Computed values

Ir(CH2CHCH2)(CO)3(ads) on CH2CHCH2-precovered Ir(111) with a CH2CHCH2 areal density of 3.1 × 10^14 cm⁻², supercell area of 1.61 nm²
functional: rev-vdW-DF2
remark: a bond is so stretched that an adsorbate may be little more than its pieces; a ligand is bound by another atom than usual
nearest-neighbour distance from adsorbate Ir to surface Ir: 2.71 Å
nearest surface Ir distance from adsorbate C: 1.95 Å
longest Ir-C bond length in the adsorbate: 2.26 Å
longest C-C bond length in the adsorbate: 1.43 Å
longest C-O bond length in the adsorbate: 1.25 Å